According to PBEsol, quasi-harmonic to first order, TaSb in P-6m2, hexagonal has a mean linear thermal expansion at 300 K by PBEsol of 6.7 10⁻⁶/K, a mean linear thermal expansion from 300 to 1000 K by PBEsol of 7.0 10⁻⁶/K and a mean Grüneisen parameter at 300 K by PBEsol of 1.40.
According to PBEsol, quasi-harmonic to first order, PdP4 in P21/c, monoclinic has a mean linear thermal expansion at 300 K by PBEsol of 10.6 10⁻⁶/K, a mean linear thermal expansion from 300 to 1000 K by PBEsol of 11.5 10⁻⁶/K and a mean Grüneisen parameter at 300 K by PBEsol of 1.41.
According to PBEsol, quasi-harmonic to first order, K2CuP in Cmcm has a mean linear thermal expansion at 300 K by PBEsol of 29.8 10⁻⁶/K, a mean Grüneisen parameter at 300 K by PBEsol of 1.41 and a thermal pressure coefficient at 300 K by PBEsol of 2.17 MPa/K.
According to PBEsol, quasi-harmonic to first order, HfZr4C5 in I4/m, tetragonal has a mean linear thermal expansion at 300 K by PBEsol of 5.6 10⁻⁶/K, a mean linear thermal expansion from 300 to 1000 K by PBEsol of 6.7 10⁻⁶/K, a mean Grüneisen parameter at 300 K by PBEsol of 1.56 and a thermal pressure coefficient at 300 K by PBEsol of 3.91 MPa/K.
At the PBEsol, quasi-harmonic to first order level, PrPaB4C4 in P4/m shows a mean linear thermal expansion at 300 K by PBEsol of 4.9 10⁻⁶/K, a mean linear thermal expansion from 300 to 1000 K by PBEsol of 6.4 10⁻⁶/K and a mean Grüneisen parameter at 300 K by PBEsol of 1.14.
According to PBEsol, quasi-harmonic to first order, Li4MnZr2Br12 in Cmmm has a mean linear thermal expansion at 300 K by PBEsol of 36.6 10⁻⁶/K, a mean Grüneisen parameter at 300 K by PBEsol of 1.22 and a thermal pressure coefficient at 300 K by PBEsol of 1.92 MPa/K.
According to PBEsol, quasi-harmonic to first order, TbLuW2C3 in Cm, monoclinic has a mean linear thermal expansion at 300 K by PBEsol of 5.2 10⁻⁶/K, a mean linear thermal expansion from 300 to 1000 K by PBEsol of 6.1 10⁻⁶/K, a mean Grüneisen parameter at 300 K by PBEsol of 1.19 and a thermal pressure coefficient at 300 K by PBEsol of 2.74 MPa/K.
According to PBEsol, quasi-harmonic to first order, D024 TiPt3 in P63/mmc, hexagonal has a mean linear thermal expansion at 300 K by PBEsol of 8.6 10⁻⁶/K, a mean linear thermal expansion from 300 to 1000 K by PBEsol of 8.8 10⁻⁶/K, a mean Grüneisen parameter at 300 K by PBEsol of 2.50 and a thermal pressure coefficient at 300 K by PBEsol of 6.74 MPa/K.
At the PBEsol, quasi-harmonic to first order level, Y3Rh2B14 in P2/m, monoclinic shows a mean linear thermal expansion at 300 K by PBEsol of 6.8 10⁻⁶/K, a mean linear thermal expansion from 300 to 1000 K by PBEsol of 8.5 10⁻⁶/K, a mean Grüneisen parameter at 300 K by PBEsol of 1.49 and a thermal pressure coefficient at 300 K by PBEsol of 3.96 MPa/K.
According to PBEsol, quasi-harmonic to first order, GaGe2Sb in R3m, rhombohedral has a mean linear thermal expansion at 300 K by PBEsol of 6.9 10⁻⁶/K, a mean linear thermal expansion from 300 to 1000 K by PBEsol of 7.4 10⁻⁶/K, a mean Grüneisen parameter at 300 K by PBEsol of 0.77 and a thermal pressure coefficient at 300 K by PBEsol of 1.16 MPa/K.
At the PBEsol, quasi-harmonic to first order level, ZnNi4O5 in I4/m, tetragonal shows a mean linear thermal expansion at 300 K by PBEsol of 11.0 10⁻⁶/K, a mean linear thermal expansion from 300 to 1000 K by PBEsol of 12.5 10⁻⁶/K, a mean Grüneisen parameter at 300 K by PBEsol of 1.74 and a thermal pressure coefficient at 300 K by PBEsol of 6.86 MPa/K.
According to PBEsol, quasi-harmonic to first order, NaPdSn in Pnma, orthorhombic has a mean linear thermal expansion at 300 K by PBEsol of 15.1 10⁻⁶/K, a mean linear thermal expansion from 300 to 1000 K by PBEsol of 15.7 10⁻⁶/K, a mean Grüneisen parameter at 300 K by PBEsol of 1.41 and a thermal pressure coefficient at 300 K by PBEsol of 2.65 MPa/K.
At the PBEsol, quasi-harmonic to first order level, Li3NdBi2 in P-3m1, trigonal shows a mean linear thermal expansion at 300 K by PBEsol of 21.1 10⁻⁶/K and a mean Grüneisen parameter at 300 K by PBEsol of 1.51.
According to PBEsol, quasi-harmonic to first order, GaSi2As in P3m1 has a mean linear thermal expansion at 300 K by PBEsol of 4.5 10⁻⁶/K, a mean linear thermal expansion from 300 to 1000 K by PBEsol of 5.3 10⁻⁶/K, a mean Grüneisen parameter at 300 K by PBEsol of 0.63 and a thermal pressure coefficient at 300 K by PBEsol of 1.07 MPa/K.
According to PBEsol, quasi-harmonic to first order, zinc-blende ZnS in F-43m has a mean linear thermal expansion at 300 K by PBEsol of 6.9 10⁻⁶/K, a mean linear thermal expansion from 300 to 1000 K by PBEsol of 7.8 10⁻⁶/K, a mean Grüneisen parameter at 300 K by PBEsol of 0.83 and a thermal pressure coefficient at 300 K by PBEsol of 1.60 MPa/K. In the lab, it shows a linear thermal expansion coefficient of 6.3 10⁻⁶/K (273 K, multispectral grade) and a Grüneisen parameter of -0.14 (zincblende, low-temperature limit, from thermal expansion).
At the PBEsol, quasi-harmonic to first order level, CsBaOs4P4 in P4/mmm, tetragonal shows a mean linear thermal expansion at 300 K by PBEsol of 10.3 10⁻⁶/K, a mean linear thermal expansion from 300 to 1000 K by PBEsol of 10.8 10⁻⁶/K and a mean Grüneisen parameter at 300 K by PBEsol of 1.10.